- clean Cu(111) compared with amorphous SiO2 with an OH density of 4.1 nm⁻², initial uptake of dichlorobis(cyclopentadienyl)hafnium after the inhibitor acetylacetone (enol) (100 Pa; a layer with a one-molecule gap in each cell wherever it stays), gas-phase precursor at a pressure of 10 Pa: transition-state theory on r2SCAN+rVV10 (no better than guessing on published processes) (remark: this method missed its lab check on sticking probabilities; first steps on ideal surfaces, not a film's selectivity; one patch of a glass that a learned potential made; the limits are for a further step that takes 1 s or no time; the reference surface relaxed to a lower form; the slab has a lower form; this approach missed its lab check on selectivity; uptake on Cu(111) is rough; uptake on SiO2 may be too low) lower bound on the orders of magnitude by which uptake is faster on Cu(111) than on SiO2 at 150 °C -11.7, lower bound on the orders of magnitude by which uptake is faster on Cu(111) than on SiO2 at 250 °C -9.7, lower bound on the orders of magnitude by which uptake is faster on Cu(111) than on SiO2 at 350 °C -9.8, upper limit of log10 of the uptake rate on Cu(111) over that on SiO2 at 150 °C 1.4, upper limit of log10 of the uptake rate on Cu(111) over that on SiO2 at 250 °C 1.6, upper limit of log10 of the uptake rate on Cu(111) over that on SiO2 at 350 °C 1.7